Simulation summary

PBEsol predicts that SiGeN₂O in Cc, monoclinic has an energy of mixing from Ge2N2O and Si2N2O in the Cmc21 structure of 1.234 meV/atom.